Simulation summary

## Au5Y (P-62m)
r2SCAN meta-GGA results
reflection dip wavelength λ_dip: 440 nm
reflectance at the dip: 37 %

## CdHgPCl2 (C2/m)
HSE06 hybrid DFT results
theoretical band gap E_g: 2.9 eV

## PuRbF6 (R-3)
r2SCAN+U results
local magnetic moment on Pu: 2.68 μ_B

## Bi3La4As (Cmmm)
HSE06 hybrid DFT results
theoretical band gap E_g: 0.0 eV